Simulation summary

When the (11-20) surface of hexagonal Ba2Ga3Si (space group P-6m2, #187) (8.6 Å film) is calculated with r2SCAN+SOC, the work function Φ is 3.1 eV.

We ran r²SCAN on the (100) surface of orthorhombic TaWMo2 (space group Immm, #71) (11.1 Å film) and found that its work function Φ is 4.1 eV.

When the (100) surface of tetragonal ScPt2Si2 (space group P4/nmm, #129) (7.7 Å film) is calculated with r²SCAN, the work function Φ is 4.5 eV.

We ran vdW-DF3-opt2 on the (100) surface of tetragonal ZrTaSi (space group P4/nmm, #129) (5.7 Å film) and found that its work function Φ is 4.2 eV.

We ran r2SCAN+SOC on the (100) surface of tetragonal Nb2IrSi2 (space group P4/mbm, #127) (12.2 Å film) and found that its work function Φ is 4.3 eV.

When the (001) surface of orthorhombic Ba2GaSe (space group Cmcm, #63) (9.0 Å film) is calculated with vdW-DF-C09, the work function Φ is 1.5 eV.

When the (100) surface of orthorhombic GaAlBAs3 (space group Imm2, #44) (5.6 Å film) is calculated with vdW-DF3-opt2, the work function Φ is 5.2 eV.

When the (001) surface of orthorhombic V3CrMn (space group Cmcm, #63) (8.1 Å film) is calculated with HSE06, the work function Φ is 4.8 eV.

We ran r2SCAN+D3(BJ) on the (110) surface of Ag4CuIn (space group P4/mmm) (8.4 Å film) and found that its work function Φ is 4.3 eV.

When the (100) surface of triclinic Au4InSi (space group P-1, #2) (8.9 Å film) is calculated with HSE06 (remark: doubtful: the cells may differ in a second way, such as a distortion that only some of them made, so their differences needn't come from the stated change), the work function Φ is 4.7 eV.

When a sheet of IrPt2S6 (space group C2/m) (1 layer) is calculated with HSE06+D3(BJ), the work function Φ is 6.6 eV.

We ran PBEsol on the (10-11) surface of rhombohedral Cr2Pd2C (space group R-3m, #166) (7.2 Å film) (remark: doubtful) and found that its work function Φ is 4.6 eV.

When the (110) surface of cubic InNiBi (space group F-43m, #216) (11.2 Å film) is calculated with PBEsol, the work function Φ is 4.3 eV.

We ran r²SCAN on the (11-20) surface of hexagonal TaWC2 (space group P-6m2, #187) (7.4 Å film) and found that its work function Φ is 4.5 eV.

We ran HSE06 on the (110) surface of tetragonal Mo5Pt4 (space group I4/mmm, #139) (17.7 Å film) and found that its work function Φ is 4.5 eV.

We ran HSE06 on the (101) surface of tetragonal Sr4IrAu (space group P4/mmm, #123) (12.7 Å film) and found that its work function Φ is 2.6 eV.